Calculated properties

| compound | symmetry | case | method | result |
|---|---|---|---|---|
| RuO2 | P42/mnm | at 3 GPa | PBE | density of states within about 0.2 eV of the Fermi level 0.573 states/eV per atom |
| MAX-phase Ti₂AlN | - | -0.5% biaxial strain in the (0001) plane | PBEsol | density of states within about 0.2 eV of the Fermi level 0.458 states/eV per atom; energy relative to the unstrained cell 0.719 meV/atom; mean in-plane stress, positive in tension -1.772 GPa |